{"compound": "Fe3Al13", "space_group": "R3c", "system": "(40-41) surface, no spin", "method": "r2SCAN", "γ_surf [J/m^2]": 1.5}